Sr6Sn2NF (Fm-3m, no. 225)
functional: HSE06
calculated energy band gap: 0.32 eV

SrMo2O7 (P21/c, no. 14)
functional: r²SCAN
calculated energy band gap: 3.91 eV